Formula; Space group; Method; Result; expt.
Co8NiCu6; P-3m1; r²SCAN; "density 9.16 g/cc; decomposition energy ΔEd (compound minus competing phases) 33 meV per atom; E_coh per atom 4.36 eV per atom; density of states at the Fermi level 0.58 per eV per atom"; -
Sc4Ir3Sn; P4/mmm; r²SCAN; "density 10.15 g/cc; decomposition energy ΔEd (compound minus competing phases) 98 meV per atom; E_coh per atom 6.01 eV per atom; density of states at the Fermi level 0.41 per eV per atom"; -
BaLa5Ni4B4ON5; P4/mmm; r²SCAN+rVV10; "density 7.00 g/cc; decomposition energy ΔEd (compound minus competing phases) 31 meV per atom; E_coh per atom 6.02 eV per atom; density of states at the Fermi level 0.34 per eV per atom"; -
Lu3MgCo7Ga; R3m; r²SCAN; "density 9.67 g/cc; E_coh per atom 4.45 eV per atom; density of states at the Fermi level 0.519 per eV per atom"; -
La2Pt2SiAs; Imm2; r²SCAN; "density 9.48 g/cc; decomposition energy ΔEd (compound minus competing phases) 56 meV per atom; E_coh per atom 5.84 eV per atom; density of states at the Fermi level 0.43 per eV per atom"; -
Mg2TlSn2As5; P1; r²SCAN; "density 5.08 g/cc; decomposition energy ΔEd (compound minus competing phases) 37 meV per atom; E_coh per atom 2.94 eV per atom"; -
Ba2Sr6YbS9; P-31m; r²SCAN+rVV10; "density 4.19 g/cc; decomposition energy ΔEd (compound minus competing phases) 34 meV per atom; E_coh per atom 5.01 eV per atom"; -
Ca3Al2Hf2SiO12; I4_1/acd; r²SCAN; "density 5.20 g/cc; decomposition energy ΔEd (compound minus competing phases) -15 meV per atom; E_coh per atom 6.75 eV per atom"; -
TiMnAl2; P4/mmm; r²SCAN; "density 4.36 g/cc; decomposition energy ΔEd (compound minus competing phases) 25 meV per atom; E_coh per atom 4.15 eV per atom; density of states at the Fermi level 0.66 per eV per atom"; -
Tc7CN2; P-6m2; r²SCAN; "density 10.48 g/cc; decomposition energy ΔEd (compound minus competing phases) -4 meV per atom; E_coh per atom 6.28 eV per atom; density of states at the Fermi level 0.37 per eV per atom"; -
Ta3InC2S2; P6_3/mmc; r²SCAN; "density 9.92 g/cc; E_coh per atom 6.76 eV per atom; density of states at the Fermi level 0.277 per eV per atom"; -
BaPdGe3; I4mm; r²SCAN; "density 7.03 g/cc; decomposition energy ΔEd (compound minus competing phases) -37 meV per atom; E_coh per atom 4.14 eV per atom; density of states at the Fermi level 0.35 per eV per atom"; -
SrLa3MgCoO8; Cm; r²SCAN+U; density 6.36 g/cc; -
BaMgTe2; Pnma; r²SCAN+rVV10; "density 4.77 g/cc; decomposition energy ΔEd (compound minus competing phases) 28 meV per atom; E_coh per atom 3.81 eV per atom"; -
α-LiAlSiO4; R3; r²SCAN; "density 2.66 g/cc; decomposition energy ΔEd (compound minus competing phases) -24 meV per atom; E_coh per atom 6.06 eV per atom"; LiAlSiO4 (α-eucryptite): density 2.67 g/cm³
Y7Cu16AuO32; P1; HSE; "density 6.34 g/cc; decomposition energy ΔEd (compound minus competing phases) 68 meV per atom"; -